When Pd3Se4 (space group Fd-3m) is calculated with DFT-r2SCAN, the nearest neighbours (Pd–Se) is 2.47 Å.
We ran DFT-r2SCAN on ZnSeO3 (space group P21/c) (at 300 K) and found that its lattice thermal conductivity (a) is 3.0 W/(m K), its lattice thermal conductivity (b) is 2.4 W/(m K) and its lattice thermal conductivity (c) is 2.8 W/(m K).